We ran r²SCAN+rVV10 on PaBi3Tl3S8 (R-3m) and found that its occupation n_6d per Pa atom is 2.4, its occupation n_5f per Pa atom is 1.8, its barycentre of the filled part of the Pa 5f band referenced to the valence band edge E_v is -1.34 eV, its occupation n_3p per S atom is 4.6 and its barycentre of the filled part of the S 3p band referenced to the valence band edge E_v is -3.62 eV.